Calculated properties

InAlGaN3 [Pmn21]; r2SCAN; hole effective mass (harmonic mean over directions): 0.645 mₑ; ΔH_mix relative to InGa2N3 (Pmn21) and InAl2N3 (Pmn21): -8.876 meV atom⁻¹
GaAlSbP [Pm, No. 6]; PBEsol; hole effective mass (harmonic mean over directions): 0.137 mₑ; ΔH_mix relative to GaAlSb2 (R3m) and GaAlP2 (R3m): 71.11 meV atom⁻¹